Calculated properties

Q: What does HSE06 give for Mg4IrCu3 (P4/mmm)?
A: The atomic volume is 15.4 Å³/atom.

Task: estimate the WC result for Zr3NbCN3 (Amm2) (remark: doubtful: it includes the strain energy of another functional's geometry).
Answer: formation energy -1.73 eV atom⁻¹

Q: What does HSE06 give for RhAg$_{3}$Cu$_{4}$ (#10) (ε$_{biax}$ = +0.8% in the (001) plane)?
A: The calculated electronic band gap is 0.00 eV.

Q: What does vdW-DF3-opt1 give for NiCu$_{4}$ (#84)?
A: The DOS near E$_{F}$ (about ±0.4 eV) is 0.495 states/eV per atom.